Calculations on the (1 1 0) Na<sub>2</sub>Pb<sub>3</sub>Br<sub>8</sub> surface in C2/m with r2SCAN+rVV10 yield a surface energy of 0.23 J/m².

Calculations on the (0001) PrRhBr surface in P-3m1 with r2SCAN+rVV10 yield a surface energy of 0.11 J/m².

With r2SCAN, we obtain for the (1 1 0) RuRh<sub>4</sub> surface in I4/m a surface energy of 2.82 J/m².

Calculations on the (2 0 -1) Ca<sub>5</sub>UN<sub>5</sub> surface in C2/m with r2SCAN+rVV10 (remark: may be polar) yield a surface energy of 1.07 J/m².

Calculations on the (1 1 0) chalcopyrite BeSnAs<sub>2</sub> surface with r2SCAN+rVV10 yield a surface energy of 0.97 J/m².

Calculations on the (1 0 0) TiNiSi-type TiPtGe surface with r2SCAN yield a surface energy of 1.87 J/m².

Calculations on the (1 0 0) KTlS surface in P2<sub>1</sub>/m with r2SCAN+rVV10 yield a surface energy of 0.28 J/m².

With r2SCAN, we obtain for the (1 1 0) ZnInGeAs<sub>3</sub> surface in I-42d a surface energy of 0.63 J/m².

With r2SCAN, we obtain for the (1 0 -1) LaAl<sub>3</sub>O<sub>6</sub> surface in C2/c a surface energy of 0.85 J/m².

Calculations on the (3 1 0) Sc<sub>3</sub>TiO surface in Pm-3m with r2SCAN+rVV10 yield a surface energy of 1.70 J/m².

With r2SCAN+rVV10, we obtain for the (0001) Lu<sub>4</sub>AlN<sub>3</sub> surface in P6<sub>3</sub>/mmc a surface energy of 1.85 J/m².

With r2SCAN+rVV10, we obtain for the (0 1 1) InTe<sub>2</sub> surface in Cmcm a surface energy of 0.39 J/m².

With r2SCAN, we obtain for the (103) surface of Zn2GaPN4 in I-4 (remark: may be polar) a surface energy of 2.41 J/m².

With r2SCAN, we obtain for the (0001) Mg<sub>2</sub>InSbO<sub>6</sub> surface in R3 a surface energy of 1.44 J/m².

With r2SCAN, we obtain for the (3 0 1) MgP<sub>2</sub> surface in Pna2<sub>1</sub> (remark: may be polar) a surface energy of 0.74 J/m².

With r2SCAN+rVV10, we obtain for the (001) surface of Mg2HgZn2Se5 in I-4m2 (remark: may be polar) a surface energy of 1.48 J/m².

Calculations on the (1 1 0) Sc<sub>5</sub>Se<sub>2</sub> surface in C2/c with r2SCAN yield a surface energy of 1.02 J/m².

With r2SCAN, we obtain for the (0 0 1) RbP<sub>3</sub>O<sub>8</sub> surface in Pc (remark: may be polar) a surface energy of 0.56 J/m².

Calculations on the (1 0 -1) LaBi<sub>3</sub>Te<sub>6</sub> surface in P2<sub>1</sub>/m with r2SCAN yield a surface energy of 0.18 J/m².

With r2SCAN+rVV10, we obtain for the (1 1 4) GaGe<sub>2</sub>Sb surface in I-42d a surface energy of 0.86 J/m².

With r2SCAN, we obtain for the (1 5 1) NbGaSi surface in Cmcm a surface energy of 1.76 J/m².

Calculations on the (11-20) Bi<sub>3</sub>InTe<sub>6</sub> surface in R3m with r2SCAN+rVV10 yield a surface energy of 0.53 J/m².

With r2SCAN, we obtain for the (010) surface of ZnAlAsS in Pmn21 a surface energy of 0.45 J/m².

With r2SCAN+rVV10, we obtain for the (3 1 0) Y<sub>5</sub>Bi<sub>4</sub>Te surface in I4/m a surface energy of 0.65 J/m².

With r2SCAN+rVV10, we obtain for the (100) surface of Ti6Pd7Al16 in Fm-3m a surface energy of 1.99 J/m².

Calculations on the (0 1 0) Rb<sub>2</sub>Pb<sub>4</sub>O<sub>7</sub> surface in P-1 with r2SCAN yield a surface energy of 0.31 J/m².

With r2SCAN, we obtain for the (10-10) SrTa<sub>4</sub>O<sub>11</sub> surface in P6<sub>3</sub>22 a surface energy of 1.23 J/m².

With r2SCAN, we obtain for the (11-22) surface of Mn3N in P6322 a surface energy of 1.59 J/m².

Calculations on the (3 1 2) Hf<sub>4</sub>AlP surface in I422 with r2SCAN+rVV10 yield a surface energy of 2.41 J/m².

With r2SCAN, we obtain for the (1 1 1) Sc<sub>3</sub>Ir<sub>4</sub>Ga<sub>8</sub> surface in Fm-3m a surface energy of 1.43 J/m².

With r2SCAN, we obtain for the (0 1 1) Y<sub>7</sub>Rh<sub>2</sub>Te<sub>2</sub> surface in Imm2 a surface energy of 0.73 J/m².

Calculations on the (0 1 1) Zr<sub>3</sub>AuS surface in Cmcm with r2SCAN+rVV10 yield a surface energy of 1.79 J/m².